formula, case, theory, "interatomic distance d_P–W from the defect P, averaged over 2 adjacent W atoms [angstrom]"
2H-WSe₂, "defect pair of Mo substituting for W and P substituting for Se, 2H phase, experimental lattice parameters, -1 charge state, Cs symmetry", DFT (PBEsol), 2.438